DFT results

When interstitial H near the amorphous-SiO<sub>2</sub>-on-amorphous-InGaZnO<sub>4</sub> interface (model 2) (z = 3.1 Å into a-InGaZnO<sub>4</sub> (z = 0 at interface 1), nearest bonded atoms 1 O at q = +1 and 1 Zn at q = -1) is calculated with HSE (remark: one site in one model; shallow levels aren't counted), the lowest-formation-energy charge state across the whole amorphous InGaZnO<sub>4</sub> band gap is 1 e.